Computed values

Calculations on a freestanding ZrO2 membrane with (112) faces and 8 cation layers, derived from the tetragonal P42/nmc polymorph (hkl in the 3.6 × 3.6 × 5.2 Å cell setting, 1×2 surface supercell, pristine surfaces) with LDA on r2SCAN+rVV10 geometries (remark: not checked against measurements) yield a bulk energy of the parent phase with respect to monoclinic P21/c bulk of 54.7 meV per cation.